Compound	System	Theory	Remark	Overall energy of reaction per atom etched [eV]
bare (111) facet of bixbyite-structured Y$_2$O$_3$	reaction Y* + 3 HCl(g) + 2 N2H4(g) → Y vacancy holding 3 H + YCl3(N2H4)2(g) at a top Y atom (originally bonded to 5 O), 1.94 nm² slab cell	rev-vdW-DF2//r²SCAN+rVV10	not checked against measurements	-2.85